Computed values

| Crystal | Space group | Functional | Remark | Bulk modulus [GPa] |
|---|---|---|---|---|
| tetragonal La2MnO2 | I4/mmm | PBEsol | not the ground state | 51 |
| orthorhombic ordered Zr2As0.5P0.5 | Imma | PBEsol | - | 140 |
| monoclinic Ge5C3 | Cm | GFN1-xTB (tight binding) | - | 98 |
| orthorhombic ordered Sn0.2Ge0.7Si0.1 | Imm2 | PET-OMAD-S (machine-learned potential) | - | 59 |
| CsO3Cl | R3m | PBEsol | - | 16 |
| trigonal CaScNi2Ga2 | P-3m1 | MACE-MPA-0 (machine-learned potential) | - | 65 |
| monoclinic RbK3AuICl2 | Pm | PBEsol | - | 15 |
| Zn2HgSe2Te | Cm | SOGGA | - | 54 |
| tetragonal ordered Zn0.4Hg0.6Te | I-4m2 | SevenNet-l3i5 (machine-learned potential) | - | 37 |
| Ni3PdGa8 | Pm-3m | MACE-MPA-0 (machine-learned potential) | - | 90 |
| rhombohedral In5N3As2 | R-3m | r²SCAN | - | 112 |
| trigonal CdHg5S2Te4 | P3m1 | MACE-MPA-0 (machine-learned potential) | - | 37 |
| tetragonal ordered HgSn0.5Si0.5As2 | I-42m | SevenNet-0 (machine-learned potential) | - | 48 |
| rhombohedral cesium bromodichloride (CsBrCl2) | R-3m | PET-MAD-S 1.6 (machine-learned potential) | - | 12 |
| cubic YZrAl4 | F-43m | r²SCAN | - | 102 |
| cubic Na2LiRhH6 | Fm-3m | vdW-DF3-opt1 | - | 43 |
| rhombohedral Ga5AlP2As4 | R3 | GFN1-xTB (tight binding) | - | 56 |
| orthorhombic Pt2NiZn | Cmmm | PET-OMat-S (machine-learned potential) | - | 192 |
| triclinic ordered Mg0.5Cd0.5Se0.25S0.75 | P1 | PBEsol | - | 49 |
| orthorhombic CoCuPd8 | Cmmm | PET-OMat-S (machine-learned potential) | - | 159 |
| monoclinic Cd3Al3Bi3SeS2 | Cm | PBEsol | - | 47 |
| orthorhombic W5Pt | Cmmm | PET-OMat-S (machine-learned potential) | - | 284 |
| orthorhombic W6MoRh | Cmmm | SevenNet-l3i5 (machine-learned potential) | - | 289 |
| orthorhombic CaB2Se4 | Cccm | SevenNet-0 (machine-learned potential) | - | 34 |
| monoclinic NaAgAlF6 | C2 | SevenNet-l3i5 (machine-learned potential) | doubtful | 37 |
| trigonal K2CuIrH6 | P-3m1 | PBEsol+SOC | - | 27 |
| monoclinic V10CrMo | C2/m | PBEsol | doubtful: it relaxed to a cell whose proportions differ from the given one's by over 8% | 209 |
| orthorhombic Ga6P3As2Sb | Pmm2 | PET-MAD-S 1.6 (machine-learned potential) | - | 67 |
| 2H-AuAlO2 | P63/mmc | PBEsol | - | 192 |
| tetragonal Pd5AgSe | P4/mmm | HSE06 | - | 141 |
| tetragonal AgNaCdSiS4 | I-4 | MACE-MPA-0 (machine-learned potential) | - | 45 |
| orthorhombic AgGaSeTe | I2_12_12_1 | PET-OMAD-S (machine-learned potential) | - | 49 |